Computed values

OH-terminated amorphous SiO2 (4.1 OH nm⁻²), reaction WF6 → WF5* + F* (opening one of the surface's Si-O bonds), cell footprint 1.45 nm² by rev-vdW-DF2//r2SCAN+rVV10 (remark: not checked against measurements; one patch of a glass that a learned potential made; the slab has a lower form) → adsorbed-product state energy with respect to the isolated reactants -0.84 eV
the reaction CHCHCHCHC* → CHCCHCHC* + H* on Ru(10-11) by optB88-vdW//rev-vdW-DF2 (remark: not checked against measurements) → ΔE_rxn (species adsorbed separately) -0.07 eV